Computed values

- polar orthorhombic (Pca21) HfO2 with Sc on 12.5% of the cation sites and Ta on 12.5% of the cation sites, zero external stress, random alloy modelled by one Hf24Sc4Ta4O64 SQS: r²SCAN (remark: not checked against measurements) Hill bulk modulus 207 GPa, Hill shear modulus 114 GPa
- amorphous gallium zinc oxide (Ga:Zn = 1:2 in atomic ratio) with interstitial hydrogen, averaged across samples: HSE06 + transition-state theory with r2SCAN prefactors (remark: a learned potential made the glass; the activation energy is too high, to judge by measurements) log10 of the defect's diffusivity in cm²/s (at 100 °C, Fermi level at the conduction band minimum, with trapping at charge -1) -19.4, log10 of the defect's diffusivity in cm²/s (at 200 °C, Fermi level at the conduction band minimum, with trapping at charge -1) -15.6, log10 of the defect's diffusivity in cm²/s (at 300 °C, Fermi level at the conduction band minimum, with trapping at charge -1) -13.1, log10 of the defect's diffusivity in cm²/s (at 400 °C, Fermi level at the conduction band minimum, with trapping at charge -1) -11.4
- C(CH3)CH2CH2CH2CH2 ring adsorbed on Ir(111): r2SCAN+rVV10//rev-vdW-DF2 (remark: the same calculation in rev-vdW-DF2 missed its lab check) formation energy (against CH4(g) and H2(g)) 4.06 eV
- amorphous In-Ga-Zn oxide (In:Ga:Zn = 1:2:1), Zn atom (bonded to 5 O; to 4 O without the defect; 3.90 Å from the defect) at an O vacancy holding one H (charge -1; as H on metal; the missing O was bonded to 1 In, 2 Ga and 1 Zn; nearest metals Zn at 1.8 Å, In at 2.2 Å, Ga at 2.4 Å, Ga at 3.1 Å and Zn at 3.4 Å): LAK on r2SCAN geometries (remark: such values missed their lab check; a learned potential made the glass; it may ionize in a larger cell; metals trap two of the electrons, and in HSE06 such forms are almost never as stable as charge +1) quadrupole coupling C_Q of ⁶⁷Zn 22.2 MHz
- Y-substituted Al0.67Sc0.33N in the layered hexagonal phase, kept flat, with Y at 4.17% cation-site occupancy, zero external stress, random alloy modelled by one Al30Sc16Y2N48 SQS: r²SCAN (remark: not checked against measurements) energy relative to the wurtzite phase 96.7 meV per formula unit
- Al at the coincidence interface of Ir(111) with Ta-terminated WC-type TaN(0001), most stable site, one solute atom per 1.02 nm², matched at 16:13 surface cells, rotated by 13.9°, TaN strained by 2.7% and 2.7%: r²SCAN (remark: an idealized interface, with no sites tried inside the TaN) shortest Al-Ir distance from the solute 2.66 Å, Bader charge of the Al solute 2.27 e, Voronoi volume of the Al solute 14.5 Å³
- BCl3 on defective single-layer MoS2 (unsupported), with 1 in 16 S sites of the top S layer vacant, 0.72 intact molecules per nm²: r2SCAN+rVV10 net Bader charge on the adsorbate -0.01 e, vacuum level shift on adsorption -0.02 eV
- otherwise bare Si(001)-(2×1) strained −1.5% in plane, reaction SiH2* → SiH* + H* (decomposition of an adsorbed fragment; the group's H moves to a surface Si atom that is two bonds from its site) bridging the two atoms of one dimer (Si and Si), 2.29 nm² surface cell: r2SCAN+rVV10 (remark: the path was followed in a higher electronic state) length of the new H-Si bond in the product 1.49 Å
- amorphous ternary oxide containing indium and gallium in a mole ratio of 3 to 1, O atom (bonded to 2 In and 1 Ga; 2.78 Å from the defect) at interstitial H (charge +1; as a hydroxyl; nearest metals In at 2.4 Å, Ga at 2.6 Å, In at 2.7 Å, In at 2.9 Å and Ga at 3.2 Å): r²SCAN (remark: not checked against measurements; a learned potential made the glass; without the cell's charged background, about 0.2 eV higher per unit of positive charge; with the core hole its sign may differ) initial-state O 1s binding-energy shift (relative to its element's mean in the defect-free film) -0.20 eV, initial-state O 1s binding-energy shift (relative to the same atom without the defect) 0.09 eV
- 4H-SiC, O_C–V_C complex, polytype 4H, defect charge +2, on two C sites with C–Si distances of 1.89 Å (×4) and 1.88–1.90 Å (×4), respectively: r²SCAN (remark: the vacancy's electrons may be shared out unevenly) Bader charge of C (one atom 3.5 Å from the defect's centre) -2.67 e, Bader charge of Si (one atom 3.5 Å from the defect's centre) 2.12 e, Bader charge of C (one atom 3.8 Å from the defect's centre) -2.74 e, Bader charge of C (mean over 2 atoms 4.1 Å from the defect's centre) -2.69 e, Bader charge of C (mean over 2 atoms 4.3 Å from the defect's centre) -2.73 e, Bader charge of C (one atom 4.7 Å from the defect's centre) -2.68 e
- amorphous InGaZnO_x (In/Ga/Zn molar ratio 2/2/1), Zn atom (bonded to 4 O at 1.92 to 2.06 Å), defect-free, melt-quenched sample 7: LAK on r2SCAN geometries (remark: such values missed their lab check; a learned potential made the glass) quadrupole coupling C_Q of ⁶⁷Zn 16.2 MHz
- wurtzite GaN [P63mc], Ge on Ga's site next to interstitial H, net spin 0 μB at charge +2 and 1 μB at charge +1, in a metastable form at charge +2: HSE06 + one-dimensional multiphonon theory (remark: one charge is never the lowest (negative U); the pair isn't bound at some charges; from an extrapolated curve; such values missed their lab check badly, and real capture can be far faster) direct multiphonon capture cross-section at 300 K (electron capture at charge +2) 1.4e-14 cm², direct multiphonon capture cross-section at 150 K (electron capture at charge +2) 8.4e-16 cm², direct multiphonon capture cross-section at 450 K (electron capture at charge +2) 3.7e-14 cm², direct multiphonon capture coefficient at 300 K (electron capture at charge +2) 3.7e-07 cm³/s, activation energy of the capture cross-section near 300 K (electron capture at charge +2) 0.08 eV
- polar Pca2₁ ZrO2 with cation-site Ga and anion-site F fractions of 3.12% and 1.56% respectively, at zero stress, single quasirandom Zr31GaO63F supercell without domain walls, tensor axes: 1 long axis, 3 along P (P = 0 in fluorite): r2SCAN+rVV10 (remark: not checked against measurements) elastic constant C11 354 GPa, elastic constant C22 378 GPa, elastic constant C33 377 GPa, elastic constant C23 125 GPa, elastic constant C13 104 GPa, elastic constant C12 134 GPa
- adsorbed layer of N atoms on Ru(10-11), surface cell area 0.93 nm²: rev-vdW-DF2 (remark: the surface itself rearranges) work function (15.1 per nm²) 6.27 eV, mean Bader charge per adsorbate (15.1 per nm²) -0.79 e, work function (16.2 per nm²) 6.34 eV, mean Bader charge per adsorbate (16.2 per nm²) -0.79 e
- gaseous TaCl(NMe2), name: chloro(dimethylamido)tantalum: ωB97M-V//ωB97X-D3(BJ) (remark: not checked against measurements; a ground state's spin is unsure; spin-contaminated) vertical ionization energy 6.89 eV, adiabatic ionization energy 6.73 eV, vertical electron affinity 0.55 eV, adiabatic electron affinity 0.71 eV
- V_O filled by two H in amorphous In2O3, avg. over sites: HISS (remark: a learned potential made the glass; not checked against measurements) transition level below conduction band (+2/0) -0.82 eV, transition level below conduction band (+2/0, after any downhill hop at each charge) -0.74 eV
- transformation of NH2OH plus SiF(OH)2(OSiH3) into SiF(OH)2(ONH2) plus SiH3(OH) under aqueous conditions, purely implicit solvation in pure water, undissociated molecules at 1 M: ωB97M-V/SMD//B3LYP-D4 (remark: checked against only a few measurements) Gibbs energy of reaction at 25 °C 19.0 kJ/mol, electronic energy of reaction 20.4 kJ/mol
- clean TiN(100), 3-hexyne adsorbed, 1.16 nm² supercell: r2SCAN+rVV10 change in the cell's dipole moment on adsorption (positive if its positive end points outward) -0.06 e Å, change in work function on adsorption 0.08 eV, zero-point correction to the adsorption energy -0.01 eV, harmonic entropy of adsorption (250 °C, 1 bar) -186 J/(mol K)
- MoSi2 [I4/mmm], unsupported (110) film with a thickness of 0.68 nm, made, thickness: 3 atomic layers, top-side adsorbate: ordered F at 5.6 atoms/nm², temperature: 300 K, transport direction: [1-1-1]: PBEsol on rescaled r2SCAN geometries (remark: not checked against measurements) ballistic conductance per width (Fermi level shifted by -0.2 eV) 7.26 G₀/nm, ballistic conductance per width (Fermi level shifted by -0.1 eV) 6.57 G₀/nm, ballistic conductance per width (Fermi level shifted by +0.1 eV) 4.12 G₀/nm, ballistic conductance per width (Fermi level shifted by +0.2 eV) 4.48 G₀/nm
- Mg-Hf co-doped wurtzite AlN with 12.5% Mg and 12.5% Hf on the cation sites, zero stress, single Al36Mg6Hf6N48 SQS, homogeneous polarization switching via the nonpolar h-BN-like phase: GGA-PBEsol (remark: the same calculation in r2SCAN+rVV10 missed its lab check; real films switch at far lower fields) intrinsic coercive field from the path's steepest slope (forward) 13.6 MV/cm, intrinsic coercive field from the path's steepest slope (backward) 13.8 MV/cm
- O vacancy with 2 added H atoms near the amorphous HfO2/amorphous SiO2 interface, in the amorphous HfO2, 0.3 Å away from interface 1: HSE (remark: one site in one model) net spin moment (charge state +1) 1 μB, largest Hirshfeld spin of one atom, on Hf (charge state +1) 0.29 μB
- clean W(110), full inhibitor layer of acetylacetone (enol) (bound by Hacac → C5H7O2* + ½ H2), surface cell area 1.48 nm², 2.7 molecules nm⁻²: r2SCAN+rVV10 (remark: this form may be reached only by further steps) diameter of the widest opening once the most weakly held molecule is removed 5.1 Å, fraction of the surface covered by the molecules' van der Waals spheres 0.91, diameter of the widest opening 1.3 Å, mean height of the molecules' top atoms above the surface 4.1 Å
- β-Ga2O3 (C2/m) with F on 2.78% of the O sites (1.6×10²¹ cm⁻³), periodic array of neutral dopants, site beside 3 Ga (1 of them tetrahedral), at the undoped r2SCAN lattice, site symmetry m: r²SCAN (remark: not checked against measurements; another form is close in energy, and other methods may prefer it) lattice strain along a if the cell were freed 0.325 %, lattice strain along b if the cell were freed 0.416 %, lattice strain normal to a and b if the cell were freed 0.460 %, linear lattice strain per dopant density 2.52 Å³, theoretical change in the band gap from the dopants' lattice strain alone -0.096 eV
- unrelaxed (coherent) Si0.75Ge0.25(001)-(2×1) layer with the in-plane lattice of Si, −1.0% strain, Cl-terminated surface, reaction SiCl2(g) + Cl* → SiCl3* (insertion in a surface bond) at a surface Si atom, 2.36 nm² surface cell: r2SCAN+rVV10 (remark: one random arrangement of the alloy) length of the new Si-Si bond in the product 2.36 Å, length of the new Si-Cl bond in the product 2.02 Å